First-principles data

rev-vdW-DF2 predicts that CH2OH* → CH2* + OH* on Ni(111) has a length of the breaking C-O bond in the transition state of 1.95 Å, an imaginary frequency of the transition state (magnitude, rigid slab) of 303 cm-1, a total net Bader charge of the adsorbed species in the TS geometry of -0.52 e and a ZPE correction to the forward barrier of -0.09 eV. rev-vdW-DF2 gives the reaction HCO(a) → CH(a) + O(a) on RhSi(011) in the MnP structure with Si termination (axes b < a < c) a length of the breaking C-O bond in the transition state of 2.31 Å, an imaginary frequency of the transition state (magnitude, rigid slab) of 215 cm-1, a total net Bader charge of the adsorbed species in the TS geometry of -1.96 e and a ZPE correction to the forward barrier of -0.07 eV. rev-vdW-DF2 gives CO2* → CO* + O* on Ir(111) precovered with 3.9 CH/nm² (cell cross-section 1.03 nm^2) a length of the breaking C-O bond in the transition state of 1.88 Å, an imaginary frequency of the transition state (magnitude, rigid slab) of 320 cm-1, a total net Bader charge of the adsorbed species in the TS geometry of -0.75 e and a ZPE correction to the forward barrier of -0.05 eV. rev-vdW-DF2 gives COOH* → CO* + OH* on Rh(111) a length of the breaking C-O bond in the transition state of 1.73 Å, an imaginary frequency of the transition state (magnitude, rigid slab) of 291 cm-1, a total net Bader charge of the adsorbed species in the TS geometry of -0.37 e and a ZPE correction to the forward barrier of -0.08 eV. rev-vdW-DF2 predicts that the reaction CH3C(CH2)CHC(CH2)(CH3)O* → dmpd* + O* on Ru(10-15) (dmpd: 2,4-dimethylpentadienyl) has a length of the breaking C-O bond in the transition state of 1.99 Å, an imaginary frequency of the transition state (magnitude, rigid slab) of 370 cm-1, a total net Bader charge of the adsorbed species in the TS geometry of -1.03 e and a ZPE correction to the forward barrier of -0.06 eV. rev-vdW-DF2 gives CH3N(CH3)CH2C(CH3)O* dissociation to CH3CCH2N(CH3)CH3* + O* on the NiAl(110) surface exposing both Al and Ni a length of the breaking C-O bond in the transition state of 2.21 Å, an imaginary frequency of the transition state (magnitude, rigid slab) of 243 cm-1, a total net Bader charge of the adsorbed species in the TS geometry of -1.64 e and a ZPE correction to the forward barrier of -0.07 eV. rev-vdW-DF2 predicts that the reaction CHOH* → CH* + OH* on Pt(111) has a length of the breaking C-O bond in the transition state of 2.22 Å, an imaginary frequency of the transition state (magnitude, rigid slab) of 298 cm-1, a total net Bader charge of the adsorbed species in the TS geometry of -0.32 e and a ZPE correction to the forward barrier of -0.08 eV. rev-vdW-DF2 gives *CH3C(O)2N → *CH3C(O)N + *O over Cu(111) a length of the breaking C-O bond in the transition state of 1.72 Å, an imaginary frequency of the transition state (magnitude, rigid slab) of 337 cm-1, a total net Bader charge of the adsorbed species in the TS geometry of -1.84 e and a ZPE correction to the forward barrier of -0.03 eV. rev-vdW-DF2 predicts that the reaction COOH* → CO* + OH* on Si-terminated NiSi2(111) has a length of the breaking C-O bond in the transition state of 1.60 Å, an imaginary frequency of the transition state (magnitude, rigid slab) of 276 cm-1, a total net Bader charge of the adsorbed species in the TS geometry of -0.84 e and a ZPE correction to the forward barrier of -0.07 eV. rev-vdW-DF2 gives the reaction COOH* → CO* + OH* on Ni-terminated δ-Ni2Si(100) (axes b < a < c) a length of the breaking C-O bond in the transition state of 1.81 Å, an imaginary frequency of the transition state (magnitude, rigid slab) of 271 cm-1, a total net Bader charge of the adsorbed species in the TS geometry of -0.52 e and a ZPE correction to the forward barrier of -0.09 eV. rev-vdW-DF2 predicts that the reaction CHOH* → CH* + OH* on Co(0001) has a length of the breaking C-O bond in the transition state of 1.95 Å, an imaginary frequency of the transition state (magnitude, rigid slab) of 326 cm-1, a total net Bader charge of the adsorbed species in the TS geometry of -0.68 e and a ZPE correction to the forward barrier of -0.03 eV. rev-vdW-DF2 gives CHOH* decomposition to CH* + OH* on an Si-terminated PtSi(011) slab with axes labelled so that b < a < c a length of the breaking C-O bond in the transition state of 1.91 Å, an imaginary frequency of the transition state (magnitude, rigid slab) of 385 cm-1, a total net Bader charge of the adsorbed species in the TS geometry of -1.20 e and a ZPE correction to the forward barrier of -0.06 eV.